Task: estimate the PBE+D3(BJ) result for monoclinic AuAlCl4 in C2/m, No. 12.
Answer: formation energy -1.0 eV per atom

Task: estimate the GGA-PBE result for monoclinic TiCl4 in P2/c, No. 13 (remark: doubtful).
Answer: hole mass (harmonic mean over directions) 2.207 m_e

Task: estimate the SevenNet-0 (machine-learned potential) result for KLiMn3O6 in C2 (at 12 GPa).
Answer: volume 11 Å³ per atom

Q: What does CHGNet 0.3.0 (machine-learned potential) give for rhombohedral PbCo2TiO6 in R3, No. 146 (remark: without LO-TO splitting)?
A: The highest zone-center phonon frequency is 488 cm⁻¹.